{"compound": "a-InGaZnO4 model prepared by cooling at 3 K/ps", "system": "O atom (bonded to 2 In and 2 Zn at 1.97 to 2.30 Å), defect-free, quenched sample 3", "method": "HSE06 on r²SCAN geometries", "remark": "such values missed their lab check; a learned potential made the glass", "¹⁷O QCC (C_Q) [MHz]": 2.43}